DFT results

Formula; Space group; Case; Method; Remark; Result
NiSi(010) (clean surface, Pnma indexing, b = shortest axis); -; N atom (bonded to 2 C, and to Si of the surface) of intact adsorbed pyridine, adsorbate coverage of 0.89 per nm²; r²SCAN on r²SCAN+rVV10 geometries; "the thin slab distorts; the surface is metastable, as it has a lower form"; "net Bader charge of the nitrogen atom in the ground state -1.51 e; Q_Bader of N (final state, incl. core-hole charge) -1.35 e; Bader electron gain ΔN of the adsorbate in response to core ionization (overestimates the transferred charge) 0.69"
heavily phosphorus-doped germanium (Fd-3m, 3.12% of sites substituted, 1.4×10²¹ cm⁻³); -; non-SOC calculation, ordered array of neutral impurities, host at its undoped r2SCAN lattice constants, conduction band edge defined at L; TASK on r²SCAN geometries; "the same calculation in HSE06 missed its lab check; the sampled k-points may miss some valleys"; "optical gap widening in a charged cell of the undoped host with as many extra electrons and a uniform positive background 0.659 eV; conductivity effective mass of the undoped host with an equal electron concentration in jellium 0.193 mₑ; unscreened plasma frequency of the undoped host with the same number of electrons in a jellium background 3.12 eV"
silicon dangling bond (three carbon neighbors) with added fluorine near the interface between SiO2 and the (11-20) face of 4H-SiC; -; Δz = 0.8 Å into 4H-SiC from interface 1; HSE06; "one site in one model; shallow levels aren't counted; a lower structure may be missing"; "most stable defect charge state at the valence-band edge of 4H-SiC 2 e; stable charge state at the CBM of 4H-SiC 0.00 e"
phosphorus substituting for a threefold-coordinated silicon atom bonded to three nitrogen atoms close to the interface of SiO2 on Si3N4; -; at a depth of 2.0 Å in amorphous Si3N4 from interface 1; r2SCAN; "one site in one model; one charge is only metastable; the glass itself may hold the carrier; the same calculation in HSE06 missed its lab check"; (+1/0) charge transition level above the a-Si3N4 VBM -0.34 eV
vapor-phase conversion of MoO2Cl2 and AlH3 into MoH(O)2Cl and AlH2Cl by exchange of ligands; -; -; ωB97M-V//ωB97X-D3(BJ); -; "Eckart tunneling coefficient of the highest-lying transition state at 100 °C 1; Eckart tunneling coefficient of the highest-lying transition state at 200 °C 1; Eckart tunneling coefficient of the highest-lying transition state at 300 °C 1; Eckart tunneling coefficient of the highest-lying transition state at 400 °C 1"
low-density amorphous structure of InGaZnO4 at 5.24 grams per cubic centimetre; -; O atom (neighbours Zn at 1.97 Å (which has 5 O), In at 2.06 Å (5 O), In at 2.06 Å (5 O)), defect-free quenched configuration #2, spectral broadening 1 eV, measured ZnO peak used as the energy calibration standard; r²SCAN with half a core hole; "such values missed their lab check; a learned potential made the glass"; X-ray absorption peak energy Ep (O K edge, 5th of 5 peaks) 545.2 eV
Ru2Al3; I4/mmm; randomly placed Ru vacancies, 6.0 per 100 lattice sites, or 15% of the Ru sites; PBEsol; -; "crystallographic density Dx 6.28 g/cc; volume change relative to the perfect crystal with the same number of lattice sites (uncertainty at least 0.5 percentage points) -0.8 %"
gas-phase dissociative ionization e⁻ + SiCpMe2 → SiMe2⁺ + Cp + 2 e⁻; -; -; CCSD(T)//ωB97X-D3(BJ); not checked against measurements; reaction threshold energy from thermochemistry at 0 K 9.87 eV
N/bcc-Mo(211) (8.2 atoms nm⁻², randomly deposited, then annealed); -; sample-averaged (N = 2), 146 Å² surface area per cell; r2SCAN; -; mean Mo-N bond length between added atoms and substrate 2.02 Å
rhombohedral Bi2Te3; R-3m; Bi-site C; HSE06; -; "d_min(C–Te), q = +3 2.07 Å; carbon displacement from the lattice site in the +3 charge state 1.42 Å; d_min(C–Te), q = +1 2.06 Å; carbon displacement from the lattice site in the +1 charge state 1.44 Å; d_min(C–Te), q = 0 2.11 Å; carbon displacement from the lattice site in the 0 charge state 1.25 Å"
free-standing ZrO2 slab (parent phase: polar orthorhombic Pca21, orientation: (001), cation layers: 6); -; biaxially strained by -1.5%, bare surfaces, polar axis [001], surface polarity assigned as cut; HSE06 on r²SCAN+rVV10 geometries; "not checked against measurements; the film left that phase as it relaxed, and what it became depends on the search"; "(E_slab − N·E_bulk)/(2A), with E_bulk at the same strain as the slab 1.406 J/m^2; energy with respect to strain-free monoclinic bulk (P21/c) 459.9 meV per cation; difference in vacuum energy level, positively poled face minus negatively poled face 0.00 eV"
SiHBr2* on the Si-terminated hexagonal MoSi2(10-11) surface; -; -; optB88-vdW//rev-vdW-DF2; "the same calculation in rev-vdW-DF2 missed its lab check; the surface itself rearranges; some starts fell apart, so it may be short-lived"; formation energy referenced to gas-phase HBr, SiH4 and H2 -2.44 eV